crystal  space group  system  method  remark  result
NiAl  Pm-3m  step along [011] on the Al-ended (100) surface, unreconstructed, one layer high, from the vicinal (2 -1 1) surface with terraces 4.0 Å wide, lowest-energy edge termination in PBEsol at midway chemical potentials, whose least coordinated atom is Al with 6 neighbours, stoichiometric  LDA on rescaled PBEsol geometries  the same calculation in r2SCAN+rVV10 missed its lab check  E_step per period along the step 485 meV; E_step per unit length 120.9 meV/Å
RuAl  Pm-3m  step along [001] on the (110) surface, unreconstructed, one layer high, from the vicinal (210) surface with terraces 6.3 Å wide, second lowest-energy edge termination in PBEsol at midway chemical potentials, whose least coordinated atom is Ru with 8 neighbours, with 0.5 fewer Al atoms per period than the crystal and its terraces would have  LDA on rescaled PBEsol geometries  the same calculation in r2SCAN+rVV10 missed its lab check; the unreconstructed terrace may be unstable against steps  step-edge formation energy per repeat (Δμ at the centre of the window between the elemental limits) 1388 meV; step energy per unit length at chemical potentials midway between the pure-element limits 468.8 meV/Å; formation energy per step period at the chemical potential of elemental ruthenium 1074 meV; formation energy per step period at the chemical potential of elemental aluminum 1702 meV